DFT results

mBEEF predicts that the (1 0 1) surface of tetragonal Hf4FeSi (space group P4/mcc, No. 124) (film thickness 8.2 Å) (remark: doubtful: it includes the strain energy of another functional's geometry) has a specific surface energy of 1.96 J/m^2.

SevenNet-0 (machine-learned potential) gives the (1 1 0) surface of cubic Y2RhPd (space group Fm-3m, No. 225) (film thickness 7.3 Å) a specific surface energy of 0.91 J/m^2.

HSE06 predicts that the (0 0 1) surface of tetragonal ScAgTe2 (space group P-42_1m, No. 113) (film thickness 13.7 Å) has a specific surface energy of 0.29 J/m^2.

MACE-MPA-0 (machine-learned potential) predicts that the (1 1 1) surface of cubic Hf6Zr2N (space group Fm-3m, No. 225) (film thickness 5.1 Å) has a specific surface energy of 1.43 J/m^2.

r2SCAN gives the (0 1 0) surface of monoclinic TiWO5 (space group Cm, No. 8) (film thickness 7.6 Å) a specific surface energy of 0.59 J/m^2.

r2SCAN gives the (100) surface of Ag4Cu3 (space group I4mm) (7.1 Å film) a specific surface energy of 1.25 J/m^2.

r2SCAN predicts that the (0 1 0) surface of orthorhombic Al2BAs3 (space group Imm2, No. 44) (film thickness 11.4 Å) has a specific surface energy of 1.09 J/m^2.

r2SCAN gives the (10-11) surface of rhombohedral Ta5Ni8 (space group R-3m, No. 166) (film thickness 4.1 Å) a specific surface energy of 2.61 J/m^2.

PBEsol gives the (10-11) surface of rhombohedral Pd6Ga8Al (space group R-3, No. 148) (film thickness 11.7 Å) a specific surface energy of 1.37 J/m^2.

OFR2 predicts that the (1 1 0) surface of tetragonal silver chloride (AgCl) (space group P4_2/mnm, No. 136) (film thickness 17.5 Å) (remark: doubtful: it includes the strain energy of another functional's geometry) has a specific surface energy of 0.06 J/m^2.

HSE06 predicts that the (1 0 0) surface of monoclinic Fe5Rh (space group C2/m, No. 12) (film thickness 4.3 Å) (remark: doubtful: it includes the strain energy of another functional's geometry) has a specific surface energy of 2.08 J/m^2.

r2SCAN gives the (1 1 0) surface of cubic VWMoRu (space group F-43m, No. 216) (film thickness 4.3 Å) a specific surface energy of 2.76 J/m^2.

PBEsol gives the (0 0 1) surface of monoclinic Sc4FeGa (space group C2/c, No. 15) (film thickness 10.6 Å) a specific surface energy of 1.58 J/m^2.

PBEsol predicts that the (1 1 0) surface of monoclinic Y3Sc7 (space group C2/m, No. 12) (film thickness 9.0 Å) has a specific surface energy of 1.28 J/m^2.

PBEsol predicts that the (1 0 0) surface of orthorhombic Co4Ni3 (space group Immm, No. 71) (film thickness 4.9 Å) has a specific surface energy of 2.84 J/m^2.

vdW-DF2 predicts that the (1 1 0) surface of tetragonal Ir4Ni5 (space group I4/mmm, No. 139) (film thickness 16.5 Å) (remark: doubtful: it includes the strain energy of another functional's geometry) has a specific surface energy of 2.09 J/m^2.